When Mo at an interstitial site in hexagonal La₂O₃ is calculated with HSE06 (remark: a lower state may be missing; less sure for a partly filled d or f shell; r2SCAN misplaces the host's 4f levels; the host's gap may be too narrow; this method missed its lab check), the (4+/3+) CTL above the VBM is 2.21 eV, the (4+/3+) CTL below the CBM is 3.07 eV, the (+/0) CTL above the VBM is 4.07 eV and the (+/0) CTL below the CBM is 1.20 eV. We ran DD-r2SCAN on a vacant N site adjacent to O replacing N in GaN (lowest formation energy configuration for each q) (remark: not checked against measurements) and found that its (+/0) CTL above the VBM is 2.85 eV, its linear pressure coefficient of ε(+1/0) − E_VBM is -3 meV/GPa and its pressure coefficient of the depth of the (+1/0) charge transition level below the conduction band edge is 40 meV/GPa. When interstitial Cu in amorphous InGaZnO₄ (ground-state site in each structural model, averaged over models) is calculated with HSE06 on r2SCAN geometries (remark: not checked against measurements; a learned potential made the glass), the (2+/+) CTL above the VBM is 2.11 eV. We ran r2SCAN+rVV10 on Cl on Se's site in free-standing monolayer WSe2 (2H) under 4% biaxial tension (remark: a shallow level, mostly set by the cell's size; depends on the cell's size; such values missed their lab check) and found that its (+/0) CTL above the VBM is 0.71 eV, its (+/0) CTL below the CBM is 0.40 eV and its ε(+1/0) vs. vacuum is -4.69 eV. We ran DD-r2SCAN on interstitial O in α-quartz SiO2 (space group P3221) (net spin 1 μB at charge -1 and 0 μB at charge -2, in a metastable form at charge -1) and found that its (-/2-) CTL above the VBM is 6.20 eV and its (-/2-) CTL below the CBM is 4.38 eV. When Co on Al's site in YAl3N4 (space group Cm) (an ordered alloy, on the 2a site with 4 N neighbours at a mean 1.96 Å) is calculated with r2SCAN with HSE06 band edges (remark: less sure for a partly filled d or f shell; the host's gap may be too narrow; this method missed its lab check), the (2+/+) CTL above the VBM is 0.59 eV, the (2+/+) CTL below the CBM is 3.12 eV, the (+/0) CTL above the VBM is 0.91 eV, the (+/0) CTL below the CBM is 2.80 eV, the (0/-) CTL above the VBM is 1.79 eV and the (0/-) CTL below the CBM is 1.92 eV. When Co replacing Al in AlN (lowest formation energy configuration for each q) is calculated with HSE06 (remark: not checked against measurements), the (+/0) CTL above the VBM is 0.56 eV, the linear pressure coefficient of ε(+1/0) − E_VBM is 4 meV/GPa and the pressure coefficient of the depth of the (+1/0) charge transition level below the conduction band edge is 39 meV/GPa. When Ru replacing Zn in ZnTe is calculated with r2SCAN+rVV10 with HSE06 band edges (remark: spin-orbit coupling matters here, and is left out; less sure for a partly filled d or f shell; a charge may not be stable), the (2+/+) CTL above the VBM is 0.19 eV and the (2+/+) CTL below the CBM is 2.14 eV.